{"formula": "adsorbed IrF6 on Ir(211) with preadsorbed CH3 at 6.4 per nm²", "case": "slab cell with a surface area of 1.09 nm²", "xc": "rev-vdW-DF2", "q_Bader(ads) [e]": -1.34, "ΔΦ_ads [eV]": 1.95, "highest harmonic vibrational frequency of the adsorbate [1/cm]": 623}
{"formula": "N2H4 adsorbed on Mo(110) precovered with 3.6 PF3 per nm²", "case": "1.12 nm² cell", "xc": "rev-vdW-DF2", "q_Bader(ads) [e]": 0.19, "ΔΦ_ads [eV]": -0.47, "highest harmonic vibrational frequency of the adsorbate [1/cm]": 3373}